Simulation summary

Au₆TlRb₃Se₅ (101̄2) [P6̄2c], slab: large; the study of adsorption in HSE06 (starting from r²SCAN+rVV10's structures); adsorption energy of CO by HSE06 -0.10 eV
Zn₂SeS (112) [P4̄m2]; the study of adsorption in HSE06 (starting from r²SCAN's structures); adsorption energy of CO by HSE06 -0.25 eV
AgNaO (110) [I4/mmm]; the study of adsorption in HSE06 (starting from r²SCAN's structures); adsorption energy of CO by HSE06 -0.98 eV
hafnon (hafnium silicate), (100) face; the study of adsorption in HSE06 (starting from r²SCAN+rVV10's structures); adsorption energy of CO by HSE06 -0.38 eV
U₃K₂Te₄O₁₈ (100) [P1̄]; the study of adsorption in HSE06 (starting from r²SCAN's structures); adsorption energy of CO by HSE06 -0.07 eV
Ga₈As₇P (110) [F4̄3m]; the study of adsorption in HSE06 (starting from r²SCAN's structures) (remark: on one of two sides that nearly tie); adsorption energy of CO by HSE06 -0.25 eV
In₂AgAsS₂ (100) [I4̄m2], slab: large; the study of adsorption in HSE06 (starting from r²SCAN+rVV10's structures); adsorption energy of CO by HSE06 -0.31 eV
NbAgK₂S₄ (001) [Fddd]; the study of adsorption in HSE06 (starting from r²SCAN+rVV10's structures); adsorption energy of CO by HSE06 -0.14 eV
Bi₂Ge₂Se₅ (0001) [P3̄m1]; the study of adsorption in HSE06 (starting from r²SCAN's structures); adsorption energy of CO by HSE06 0.03 eV
Sn₂Sr₃O₇ (100) [Cmcm]; the study of adsorption in HSE06 (starting from r²SCAN+rVV10's structures); adsorption energy of CO by HSE06 -0.66 eV
ZnAg₂GeTe₄ (110) [I4̄]; the study of adsorption in HSE06 (starting from r²SCAN's structures); adsorption energy of CO by HSE06 -0.22 eV
Ca5Rh14B10 [Fmmm], (115) surface; the study of adsorption in HSE06 (starting from r²SCAN's structures); adsorption energy of CO by HSE06 -1.979 eV
Hf₅YN₆ (101̄) [C2/m]; the study of adsorption in HSE06 (starting from r²SCAN's structures); adsorption energy of CO by HSE06 -1.287 eV
Ga4GeSb2Te [I-42m], (102) surface; the study of adsorption in HSE06 (starting from r²SCAN's structures); adsorption energy of CO by HSE06 -0.22 eV
cuprite cuprous oxide (111); the study of adsorption in HSE06 (starting from r²SCAN's structures); adsorption energy of CO by HSE06 -1.27 eV
Sb₂Te₂S (0001) [R3̄m]; the study of adsorption in HSE06 (starting from r²SCAN+rVV10's structures); adsorption energy of CO by HSE06 0.01 eV